Calculated properties

[DFT-PBEsol] Bi₂O₂Te(101) surface (No. 139), 3.8 Å film: specific surface energy = 0.46 J/m2
[PET-OMat-S (machine-learned potential)] Ni2GeSi (Pmn21), (100) surface, 10.1 Å film: specific surface energy = 1.52 J/m2
[DFT-PBE] γ′-Cu₃Al(001) surface, 9.1 Å film: specific surface energy = 1.28 J/m2
[DFT-PBEsol] BaSrRh4Ge4 (C2/m), (010) surface, 8.4 Å film: specific surface energy = 1.33 J/m2
[DFT-PBE] FeB-type TiSi (Pnma), (010) surface, 7.3 Å film: specific surface energy = 1.91 J/m2
[PET-MAD-S 1.6 (machine-learned potential)] AuCuSn2 (Imm2), (010) surface, 5.2 Å film: specific surface energy = 0.98 J/m2
[PET-MAD-S 1.6 (machine-learned potential)] Ba₄HgCdSn₂(101̄0) surface (No. 166), 8.7 Å film: specific surface energy = 0.56 J/m2
[DFT-PBEsol] marcasite-type CuSe₂(100) surface, 5.0 Å film: specific surface energy = 0.52 J/m2
[DFT (LDA)] CoNiGeSi(100) surface (No. 4), 9.0 Å film (remark: doubtful: it includes the strain energy of another functional's geometry): specific surface energy = 1.65 J/m2
[PET-MAD-S 1.6 (machine-learned potential)] gamma-CuBr(110) surface, 11.8 Å film (remark: doubtful: the cells may differ in a second way, such as a distortion that only some of them made, so their differences needn't come from the stated change): specific surface energy = 0.03 J/m2
[DFT (LDA)] PbCdSeTe(112̄0) surface (No. 160), 4.3 Å film (remark: doubtful: it includes the strain energy of another functional's geometry): specific surface energy = 0.27 J/m2
[MACE-MPA-0 (machine-learned potential)] TaWSi₄(100) surface (No. 12), 4.0 Å film: specific surface energy = 2.01 J/m2